DFT results

zircon-type calcium chromate, (100) facet, nonmagnetic calculation by r²SCAN → ionization potential (IP) 7.71 eV
triclinic MnP4O11 (P-1), neutral O vacancy (VO), oxygen-rich environment by r²SCAN+U → energy of formation 3.77 eV